- wurtzite-type ZnO with magnesium substituted on 25% of the cation sites, stress-free, one quasi-random Zn36Mg12O48 cell: DFT (LDA) (remark: not checked against measurements) static relative permittivity εr normal to c at constant strain 7.92, ε33^S (static) 8.81
- wurtzite GaN with Zr on 12.5% of the cation sites and compensating vacancies on 4.17% of the cation sites, stress-free, one quasi-random Ga40Zr6N48 cell: r2SCAN+rVV10 (remark: not checked against measurements) static relative permittivity εr normal to c at constant strain 10.45, ε33^S (static) 14.72
- wurtzite GaN with 12.5% Zn and 12.5% Sn on the cation sublattice, stress-free, one quasi-random Ga36Zn6Sn6N48 cell: DFT (LDA) (remark: not checked against measurements) static relative permittivity εr normal to c at constant strain 11.05, ε33^S (static) 12.41
- wurtzite AlN with 4.17% Be and 4.17% Ge on the cation sublattice, stress-free, one quasi-random Al44Be2Ge2N48 cell: DFT-PBEsol static relative permittivity εr normal to c at constant strain 8.47, ε33^S (static) 10.00
- hexagonal wurtzite ZnO, (0001) film at +1% biaxial strain: DFT (LDA) (remark: not checked against measurements) static relative permittivity εr normal to c at constant strain 9.56, ε33^S (static) 10.34
- wurtzite AlN with La on 16.7% of the cation sites, with the dopants confined to every second basal plane, stress-free, Al40La8N48 cell: r2SCAN+rVV10 static relative permittivity εr normal to c at constant strain 11.57, ε33^S (static) 11.61
- wurtzite AlN with 16.7% Be and 16.7% Ge on the cation sublattice, stress-free, one quasi-random Al32Be8Ge8N48 cell: DFT-r2SCAN static relative permittivity εr normal to c at constant strain 8.78, ε33^S (static) 10.05
- wurtzite Al0.67Sc0.33N in which Mg replaces 12.5% of the cations and 4.17% of the N sites are left vacant for charge compensation, stress-free, one quasi-random Al26Sc16Mg6N46 cell: DFT-r2SCAN static relative permittivity εr normal to c at constant strain 9.82, ε33^S (static) 14.82
- wurtzite AlN with Sc on 41.7% of the cation sites, (0001) film at -1% biaxial strain, one quasi-random Al28Sc20N48 cell: DFT-r2SCAN (remark: not checked against measurements) static relative permittivity εr normal to c at constant strain 9.71, ε33^S (static) 12.95
- wurtzite Ga0.75Sc0.25N with Gd on 2.08% of the cation sites, stress-free, one quasi-random Ga35Sc12GdN48 cell: DFT-HSE06 (remark: not checked against measurements) static relative permittivity εr normal to c at constant strain 10.21, ε33^S (static) 12.41
- wurtzite GaN with 4.17% Sr and 4.17% Si on the cation sublattice, stress-free, one quasi-random Ga44Sr2Si2N48 cell: r2SCAN+rVV10 (remark: not checked against measurements) static relative permittivity εr normal to c at constant strain 9.90, ε33^S (static) 10.97
- wurtzite-type GaN with indium substituted on 25% of the cation sites, stress-free, one quasi-random Ga36In12N48 cell: DFT-HSE06 (remark: not checked against measurements) static relative permittivity εr normal to c at constant strain 9.93, ε33^S (static) 11.08